Calculated properties

At the r2SCAN meta-GGA level, an O atom (bonded to 1 In and 2 Ga; to 2 In and 2 Ga without the defect; 3.88 Å from the defect) at interstitial H (charge -1; as a hydroxyl; nearest metals In at 2.4 Å, In at 2.5 Å, Ga at 2.8 Å, In at 2.9 Å and In at 3.0 Å) in amorphous In-Ga-O with In:Ga = 1:1 (remark: not checked against measurements; a learned potential made the glass; it may ionize in a larger cell; metals trap two of the electrons, and in HSE06 such forms are almost never as stable as charge +1; includes a lasting rearrangement of the glass; without the cell's charged background, about 0.2 eV higher per unit of positive charge; with the core hole its sign may differ) shows an initial-state O 1s binding-energy shift (relative to its element's mean in the defect-free film) of 0.24 eV and an initial-state O 1s binding-energy shift (relative to the same atom without the defect) of 0.06 eV.
According to r2SCAN meta-GGA, an O atom (bonded to 2 In and 1 Ga; to 3 In and 1 Ga without the defect; 3.10 Å from the defect) at an O vacancy holding one H (charge -1; as H on metal; the missing O was bonded to 3 In and 1 Zn; nearest metals In at 2.1 Å, Zn at 2.3 Å, In at 2.5 Å, In at 2.8 Å and Ga at 3.0 Å) in non-crystalline InGaZnO₄ (remark: not checked against measurements; a learned potential made the glass; it may ionize in a larger cell; metals trap two of the electrons, and in HSE06 such forms are almost never as stable as charge +1; includes a lasting rearrangement of the glass; without the cell's charged background, about 0.2 eV higher per unit of positive charge; with the core hole its sign may differ) has an initial-state O 1s binding-energy shift (relative to its element's mean in the defect-free film) of 0.06 eV and an initial-state O 1s binding-energy shift (relative to the same atom without the defect) of -0.06 eV.
At the r2SCAN meta-GGA level, an O atom (bonded to 3 Ga; to 4 Ga without the defect; 3.02 Å from the defect) at interstitial H (charge -1; as a hydroxyl; nearest metals Ga at 2.6 Å, Ga at 2.6 Å, Ga at 2.8 Å, Ga at 2.8 Å and Ga at 2.9 Å) in non-crystalline Ga₂O₃ (remark: not checked against measurements; a learned potential made the glass; metals trap two of the electrons, and in HSE06 such forms are almost never as stable as charge +1; without the cell's charged background, about 0.2 eV higher per unit of positive charge; with the core hole its sign may differ) shows an initial-state O 1s binding-energy shift (relative to its element's mean in the defect-free film) of -0.28 eV and an initial-state O 1s binding-energy shift (relative to the same atom without the defect) of -0.18 eV.
At the r2SCAN meta-GGA level, an O atom (bonded to 2 In and 1 Zn; 3.33 Å from the defect) at interstitial H (charge +1; as a hydroxyl; nearest metals In at 2.4 Å, In at 2.5 Å, Ga at 2.6 Å, In at 2.8 Å and In at 3.0 Å) in amorphous multicomponent oxide with In, Ga and Zn cations in a mole ratio of 2:1:1 (remark: not checked against measurements; a learned potential made the glass; without the cell's charged background, about 0.2 eV higher per unit of positive charge; with the core hole its sign may differ) shows an initial-state O 1s binding-energy shift (relative to its element's mean in the defect-free film) of -0.20 eV and an initial-state O 1s binding-energy shift (relative to the same atom without the defect) of 0.02 eV.